Calculated properties

At the r2SCAN+rVV10 level, the reaction GeH4(g) + H* → GeH3* + H2(g) (exchange with a surface group; the molecule's Ge atom gives one of its own H atoms to the leaving group, and takes the surface's) at a surface N atom on H-covered AlN(000-1) (H on three top atoms in four, 1.00 nm² cell) (remark: not checked against measurements) shows a ΔE_ads of the pre-reaction complex (negative when bound) of -0.31 eV, an E_rxn (non-interacting reactants to non-interacting products) of 0.01 eV, an energy change on going from infinitely separated reactants to surface-bound products, before any desorb of -0.09 eV and a volatile by-product desorption energy of 0.10 eV.
At the r2SCAN+rVV10 level, Ru(EtCp)2 adsorbed on hydroxylated hexagonal La2O3(0001), with 10.0 OH per nm² (adsorbed as the whole molecule, 0.83 per square nanometre) (remark: one of several forms of this termination; the surface is metastable, as it has a lower form) shows a shortest bond length between an H atom of the adsorbate and an La atom of the surface of 2.89 Å and a largest Ru-C bond length change, adsorbed minus free molecule of 0.020 Å.
According to HSE06 ΔSCF, a Si atom (bonded to 4 O at 1.58 to 1.70 Å; 1.0 Å from the defect's centre; 1.0 Å into the amorphous SiO2 from the interface) at an O vacancy with added 2 H (charge +2; 0.7 Å into the amorphous SiO2 from the interface) in a stack of Hf0.5Zr0.5O2 (orthorhombic, (100) orientation) on SiO2 (amorphous) (remark: atoms' shifts narrowly missed their lab check; one small model of the interface; the alloy is an ordered stand-in; includes a wider rearrangement of the stack; the frozen core made Si's shifts 12% too large in test molecules) has a XPS binding-energy shift of Si 2p from the same atom's defect-free value of 0.72 eV.
At the PBEsol ΔSCF on HSE06 geometries level, an In atom (bonded to 5 O at 2.07 to 2.25 Å; 3.3 Å from the defect's centre; 0.6 Å into the amorphous InGaZn4O7 from the interface) at an O vacancy (charge 0; 2.0 Å into the amorphous InGaZn4O7 from the interface) in a stack of amorphous HfO2 film on amorphous InGaZn4O7 (remark: atoms' shifts narrowly missed their lab check; one small model of the interface; includes a wider rearrangement of the stack; atoms move off their sites) shows a XPS binding-energy shift of In 3d from the same atom's defect-free value of 0.28 eV, an initial-state part of the defect-induced In 3d BE shift (same atom, with vs. without the defect) of 0.34 eV and a screening part of the defect-induced In 3d core-level shift (same atom, with vs. without the defect) of -0.06 eV.
According to r2SCAN, an O atom (bonded to 1 In and 3 Zn; 3.79 Å from the defect) at interstitial H (charge -1; as a hydroxyl; nearest metals Ga at 2.3 Å, Zn at 2.4 Å, In at 3.0 Å, Ga at 3.1 Å and In at 3.1 Å) in a-InGaZnO (In:Ga:Zn = 1:1:2) (remark: not checked against measurements; a learned potential made the glass; it may ionize in a larger cell; metals trap two of the electrons, and in HSE06 such forms are almost never as stable as charge +1; without the cell's charged background, about 0.2 eV higher per unit of positive charge; with the core hole its sign may differ) has an O 1s BE shift (initial state only) vs. mean O BE of the defect-free film of -0.38 eV and an initial-state ΔBE(O 1s) vs. the same atom without the defect of -0.48 eV.
At the rev-vdW-DF2 level, Zn_6 cluster supported on a MoS2 monolayer (minimum-energy configuration found, non-reacted with the surface) (remark: the same calculation in r2SCAN+rVV10 missed its lab check; a larger cell may hold a lower, longer shape) shows a binding energy per atom relative to isolated adatoms (positive = bound) of 0.23 eV, an energy to remove one atom from the cluster as an isolated adatom of 0.46 eV, an excess energy per atom relative to the bulk metal of 0.72 eV, an E_bind per atom, free-atom reference (positive = stable) of 0.38 eV, a ΔE of fission into supported clusters of size 4 and 2 of 0.64 eV and a ΔE of fission into supported clusters of size 3 and 3 of 0.52 eV.
According to r2SCAN on HSE06 geometries, a pair made of N substituting for O and Ca substituting for Y in bixbyite yttrium(III) oxide (charge -1, spin 1/2, on the Y site with 6 O at a mean 2.28 Å, about C1 symmetry, nucleus: O with 4 Y at 2.26 to 2.31 Å, 3.0 Å from the atom with the most spin) (remark: the sign means little, as η is near 1) has an electric quadrupole interaction constant eQV_zz/h of O-17 of 0.67 MHz.
According to HSE06, Au on Si's site next to In on Si's site in diamond cubic Si (Fd-3m) (charge -1, spin 1/2, about Cs symmetry, nucleus: Si with 3 Si at 2.32 to 2.35 Å and 1 Au at 2.35 Å, 4.13 Å from the atom with the most spin) has a net spin within the atom's Voronoi cell of 0.007 electrons, a s contribution to the site's PAW-sphere spin magnetisation of -0.003 electrons, a net p-electron spin within the atom's projector augmented-wave sphere of -0.005 electrons and an atomic d spin population ρd (PAW sphere) of 0.005 electrons.
At the ωB97M-V//ωB97X-D3(BJ) level, the TaH3Cl2···AlH2Cl product complex formed by gas-phase ligand exchange between TaH2Cl3 and AlH3 (multiplicity = 1) (remark: not checked against measurements) shows an enthalpy relative to the separated reactants at 298 K of -165.8 kJ/mol.
According to PBEsol on HSE06 geometries, a pair made of Li substituting for Ga and Ca substituting for Ga in β-gallia (C2/m) (charge 0, spin 1/2, on the Ga site with 4 O at a mean 1.84 Å and the Ga site with 6 O at a mean 2.00 Å, about C1 symmetry, nucleus: Ga with 4 O at 1.79 to 2.00 Å, 2.77 Å from the atom with the most spin) has a ⁶⁹Ga nuclear quadrupole coupling eQV_zz/h of 55.1 MHz and a net spin within the atom's Voronoi cell of -0.001 electrons.
At the HSE06 level, Ru substituting for Si in 4H-silicon carbide (4H polytype, charge +1, spin 1/2, on the hexagonal site of Si, about C1 symmetry, nucleus: Si with 4 C at 1.87 to 1.92 Å, 3.1 Å from the atom with the most spin) (remark: sensitive to the k-mesh; the isotropic part lacks core polarization) shows a smallest-magnitude principal value of the ²⁹Si hyperfine tensor of -27.3 MHz, an intermediate-magnitude principal value of the ²⁹Si hyperfine tensor of -27.5 MHz and a largest-magnitude principal value of the ²⁹Si hyperfine tensor of -39.4 MHz.
At the PBEsol level, the band of the rock of CH3 bonded to N (mixed with the antisymmetric deformation of CH3 bonded to N; the highest in wavenumber of 3 such; 3 modes per cell) at the reacting site after the step Zn-O-H* + Hf(NMe2)4 → Zn-O-Hf(NMe2)3* + HNMe2 (earlier: ZnMe2 binds at O-H and loses Me as CH4, then H2O replaces the grafted group's Me with OH, releasing CH4) on α-cristobalite SiO2(101) with a single-silanol density of 4.9 nm⁻² (lateral cell size 1.6 nm²) (remark: not checked against measurements; the product may have lower forms; rough, from few k-points) shows an IR intensity per cell summed over both in-plane directions of 85 km/mol.
According to ωB97M-V/SMD//B3LYP-D4 with 12 explicit outer waters plus a DLPNO-CCSD(T) correction found without them, the aqueous ionization of [Pb(C2H3O2)(H2O)3]⁺ to [Pb(C2H3O2)(OH)(H2O)] and H⁺ accompanied by H2O loss (ligand, in any protonation state: acetate) (remark: the same calculation in ωB97M-V/SMD missed its lab check; the method's mean absolute error on like measurements is 1.9 log units) has an acid dissociation exponent at 25 °C of 7.1.
According to transition-state theory on ωB97M-V//r2SCAN+rVV10, the reaction Ga(CH3)2* → GaCH3* + CH3* (decomposition of an adsorbed fragment; the group's CH3 moves to a surface Al atom that is three or more bonds from its site, and its Ga atom bonds to a surface As atom that is two bonds from its site) at two bonded surface atoms (Al-CH3 and As-Ga(CH3)2) on otherwise bare AlAs(110) (1.36 nm² slab cell) (remark: r2SCAN+rVV10 missed its lab check on barriers) has a log10[k(400 °C)/s⁻¹] of 5.8, a log10[k(550 °C)/s⁻¹] of 7.1 and a log10[k(700 °C)/s⁻¹] of 7.9.
According to r2SCAN+rVV10, an O atom (bonded to C) of intact adsorbed CoCp(CO)2 on fluorinated monoclinic HfO2(-111) surface (18.3 F/nm²) (coverage 0.76 × 10¹⁴ cm⁻²) (remark: the surface is metastable, as it has a lower form; a bond of the surface opens) has an O–C bond length of 1.14 Å and a vertical offset Δz from the highest non-H atom of the pre-adsorption surface of 2.9 Å.
According to HSE06 on r2SCAN geometries, an O atom (of a hydroxyl; neighbours Ga at 1.90 Å (which has 4 O), In at 2.25 Å (6 O), Zn at 2.25 Å (5 O); H at 0.970 Å; 0.97 Å from the defect) at an O vacancy holding two H (charge +2; as one H on metal and a hydroxyl; the missing O was bonded to 1 In, 2 Ga and 1 Zn; nearest metals Ga at 1.8 Å, Ga at 2.3 Å, In at 2.4 Å, Zn at 2.8 Å and Ga at 3.4 Å) in a-InGaZnO (In:Ga:Zn = 2:3:1) (remark: such values missed their lab check; a learned potential made the glass) has a nuclear quadrupole coupling constant C_Q of ¹⁷O of -6.38 MHz and an EFG tensor asymmetry of 0.29.
At the rev-vdW-DF2 on r2SCAN+rVV10 geometries level, the reaction Ge-Ge + NH3 → Ge-NH2 + H-Ge of one molecule with one Ge-Ge bond in amorphous GeSe network (at one typical 2.6 Å bond, attacked Ge bonded to 3 Se and 1 Ge, leaving Ge bonded to 2 Se and 1 Ge at 94° and 103° to the bond) (remark: barely checked against measurements; a learned potential made the glass; probably about 0.2 eV too low, to judge by coupled cluster on molecules; the attacked bond doesn't fully break) shows a TS energy (relative to the isolated molecule and bare glass) of 2.33 eV.
At the ωB97X-D3(BJ) level, the pre-reaction complex of the gas-phase ligand exchange NiHCl + AlH3 → NiH2 + AlH2Cl (spin triplet) shows an Al–Cl distance (bond formed in the reaction) of 4.58 Å and a Mayer bond order of the Al–Cl bond formed in the reaction of 0.03.
At the r2SCAN+rVV10 level, one Cd atom on free-standing monolayer 1H-MoTe2 with one Te vacancy in the upper face (remark: not checked against measurements; assumes that the spin changes freely) shows an energy barrier for penetration through the sheet from above, measured from the landing site of 3.37 eV and a crossing barrier from the lower face to the upper face, with the landed adatom as initial state of 2.10 eV.
According to HSE06-D3(BJ)//r2SCAN+rVV10, the reaction Zn* + F* + H2O(g) → Zn(OH)* + HF(g) at a top Zn atom (originally bonded to 5 F) on ZnF2(110) (1.65 nm² cell) (remark: not checked against measurements) has a ΔE_uptake of the ligand of 0.02 eV.
According to r2SCAN, B trapped at a vacancy of Ti in TiSi2 (titanium disilicide) (Cmcm) (B adjacent to 3 Si and 3 Ti, with off-site displacement of host Si) has a shortest B-Si interatomic distance of 2.01 Å, a shortest B-Ti interatomic distance of 2.42 Å, a d(B–V_Si) with the vacancy at the nearest ideal Si site of 0.44 Å and a shortest B–V_Ti distance of 2.9 Å.
At the PBEsol (partly with r2SCAN force constants) + T-matrix level, H substituting for O in α-aluminium oxide (R-3c) (q = -1, H displaced from the lattice site on relaxation, similar to a vacancy–interstitial complex) (remark: not checked against measurements; the defect's scattering is probably a little low; a charged defect's resonance can depend on the cell's size) shows a frequency of the lowest phonon-scattering resonance, sharp or broad, determined from scattering phase shifts of 3.7 THz.
At the r2SCAN level, Zn migration by the vacancy mechanism in MoP (P-6m2) (on Mo's site, paired with a vacancy of Mo) (remark: not checked against measurements; a structure wasn't relaxed in its final electronic state; a saddle isn't fully relaxed; activation energies built on it missed their lab check) shows a migration energy in the (001) plane of 3.82 eV, an upper bound on the migration barrier for three-dimensional diffusion of 5.43 eV and a highest saddle-point energy for solute jumps, relative to the most stable solute–vacancy pair of 3.82 eV.
According to r2SCAN on r2SCAN+rVV10 geometries, a C atom (in C2H5Zn; bonded to 2 H, C and Zn) of reacted ZnEt2 (split into C2H5ClZn (with Cl from the slab, on Cl) and C2H5 (on Ge)) on Si0.5Ge0.5(100)-(2×1):Cl with one Cl per dimer atom (coverage 0.82 × 10¹⁴ cm⁻²) (remark: one random arrangement of the alloy; other products may be lower) has a Bader charge on C in the ground state of -0.35 e, a C Bader charge (core-hole state, incl. hole charge) of -1.14 e and a change in adsorbate Bader electron population from the ground state to the core-hole state (overestimates electron transfer) of 0.23.
According to LAK, substitutional Cl on the N site in an a-HfO2/a-SiO2 stack between TiN(001) electrodes with an excess of 1.7 O per nm² (in the electrode's outer plane at interface 1 (with the amorphous HfO2), at a site bonded to 5 Ti, 8.6×10¹³ per cm²) (remark: one site in one model; not checked against measurements) has a defect formation energy at the electrode Fermi level, referenced to Cl2 and N2 molecules of 2.30 eV.
At the binary-encounter-Bethe (BEB) theory on G0W0 levels//ωB97X-D3(BJ) level, gaseous 1-C4F8 (name: octafluoro-1-butene) (remark: this method missed its lab check) shows a peak electron-impact total ionization cross section (TICS) of 15.0 Å².
According to a mean-field microkinetic model on r2SCAN+rVV10//rev-vdW-DF2 (worse than guessing on published processes), thermal ALD of Ir on Ir(100) from Ir(EtCp)(cod), then O3, then H2 (doses: 10 Pa for 2 s then 100 Pa for 10 s then 100 Pa for 10 s, with 5 s purges, cod: 1,5-cyclooctadiene) (remark: this model missed its lab check; the model has no sink for the precursor's carbon, so any that stays limits growth; no growth of Ir; that may be false, as this functional puts deposition too far uphill) has a net Ir loading per cycle at T = 200 °C of 0.00 atoms/nm².
According to r2SCAN+rVV10//rev-vdW-DF2, CH2NH2* → CH2NH* + H* on the Al-terminated D0₂₃ ZrAl3(110) surface (remark: the same calculation in rev-vdW-DF2 missed its lab check) has an ETS − EIS, with the adsorbed reactant as initial state of 1.52 eV.
At the r2SCAN on HSE06 geometries level, a pair made of a H interstitial defect and Sc substituting for Zr in monoclinic zirconium oxide (P21/c) (charge +1, spin 1/2, about C1 symmetry, nucleus: Zr with 7 O at 2.02 to 2.29 Å, 2.18 Å from the atom with the most spin) (remark: a lower, rearranged state exists; the isotropic part is numerically unsure by about 3 MHz; the isotropic part lacks core polarization; in a test radical the isotropic part was over 25% off the all-electron value) shows a ⁹¹Zr Fermi contact term A_iso of 10.3 MHz.
According to TASK on r2SCAN geometries, MgZnO2 (Pmc21) with H on 3.12% of the O sites (1.3×10²¹ cm⁻³) (ordered alloy, periodic array of neutral dopants, site beside 2 Mg and 2 Zn, at the undoped r2SCAN lattice, site symmetry m, no spin-orbit coupling) (remark: not checked against measurements; another form is close in energy, and other methods may prefer it; the Fermi level is uncertain) has an EF relative to the CB edge of 0.665 eV.
According to LAK with a full core hole on r2SCAN geometries, an O atom (neighbours Ga at 1.86 Å (which has 4 O), Zn at 2.02 Å (3 O), Zn at 2.03 Å (5 O), Zn at 2.15 Å (4 O); 2.67 Å from the defect) at an O vacancy (charge 0; the missing O was bonded to 1 Ga and 3 Zn; nearest metals Zn at 1.5 Å, Ga at 1.7 Å, Zn at 2.2 Å, Zn at 2.2 Å and Zn at 3.3 Å) in amorphous gallium zinc oxide with an atomic Ga:Zn ratio of 1:2 (broadening of 1 eV, energy axis shifted so the ZnO peak matches experiment) (remark: such values missed their lab check; a learned potential made the glass) has an O K-edge onset energy (σ = 0.25 Mb) of 531.70 eV, a center of mass of the O K-edge XAS spectrum between 528 and 548 eV of 538.59 eV, an O K-edge XAS peak position (1st of 2 peaks) of 535.5 eV and an energy of the 2nd of 2 peaks in the O K-edge XANES of 537.8 eV.
According to HSE06-D3//r2SCAN+rVV10, EtOH adsorbed on bare Ge(111), with adatoms and rest atoms (2×2) (adsorbed as the whole molecule, 0.60 per square nanometre) (remark: the same calculation in r2SCAN+rVV10 missed its lab check) has an energy of adsorption, negative when adsorption is favorable of -0.48 eV.